Calculated properties

RPA, on RPBE's structures predicts that the (010) face of Nd1 P1 Rh2 [Cmcm] has a CO adsorption energy (RPA) of -1.20 eV.

RPA, on RPBE's structures gives the (010) face of Ir1 Mg1 Si1 [Pnma] a CO adsorption energy (RPA) of -1.42 eV.

the study of adsorption in the RPA (on RPBE's orbitals and r2SCAN's structures) predicts that the (110) face of Ac1 Cr1 O4 Sr1 [I4mm] (sites: 1) has a CO adsorption energy (RPA) of -0.33 eV.

RPA, on RPBE's structures predicts that the (001) surface of AgAu5Al [P4/mmm] has a CO adsorption energy (RPA) of -0.31 eV.

RPA, on RPBE's structures predicts that the (010) face of Nb1 Zn5 [Cmmm] has a CO adsorption energy (RPA) of -0.10 eV.

RPA, on RPBE's structures predicts that the (10-10) face of B2 Lu1 Ru3 [P6/mmm] has a CO adsorption energy (RPA) of -2.32 eV.

RPA, on RPBE's structures gives the (001) face of Bi1 Mg1 Zr1 [P4/nmm] (sites: 1) a CO adsorption energy (RPA) of -0.35 eV.

RPA, on RPBE's structures gives the (02-21) face of Ho2 Ir1 Ni3 [R-3m] a CO adsorption energy (RPA) of -2.01 eV.

RPA, on RPBE's structures predicts that the (101) surface of CaRhH2 [P4/mmm] has a CO adsorption energy (RPA) of -1.16 eV.

RPA, on RPBE's structures predicts that the (001) face of potassium monouranate (K2UO4) [I4/mmm] (sites: 1) has a CO adsorption energy (RPA) of -0.10 eV.

RPA, on RPBE's structures predicts that the (001) surface of Ti5Al2Sn [I4/mmm] has a CO adsorption energy (RPA) of -3.04 eV.

RPA, on RPBE's structures gives the (001) surface of CaRuB [P4/nmm] a CO adsorption energy (RPA) of -1.12 eV.